r²SCAN gives In3Ga2Sb2As3 (Cm) a D_calc of 5.533 g/cc, a mean nearest-neighbour distance of 2.577 Å, a lattice parameter along the a axis of 14.27 Å, a lattice constant b of 4.325 Å, a c of 10.61 Å and a cell angle beta (conventional cell) of 119.2 deg.

r²SCAN predicts that tetragonal MgCdHg2Se4 (I-42m, No. 121) ((110)-plane biaxial strain: +1%) has an energy difference ΔE with respect to the unstrained lattice of 1.264 meV atom⁻¹ and a half-trace of the in-plane stress tensor (compression negative) of 0.755 GPa.

rSCAN predicts that rhombohedral Ag6AsPS6 (R3, No. 146) has an electron effective mass m* of 0.48 m_0.

HSE06+D3 gives triclinic AlGa3TeSeS2 (P1, No. 1) (P1 site ordering, fraction of unlike pairs = 50%) an energy relative to the ordered Cm structure of 12.58 meV atom⁻¹.